1. Mn solute at the Σ9 (114)[1-10] STGB in fcc Cu, on Cu sites, solute coverage 0.92 atoms/nm²: PBEsol + Landauer transport (remark: the same calculation in r2SCAN missed its lab check on pure metals' clean boundaries; a lower structure may exist; what a magnetic solute adds depends strongly on the functional; may not be converged) spin-up resistance-area product 0.242 fΩ m², specific resistance of the spin-down channel 0.389 fΩ m²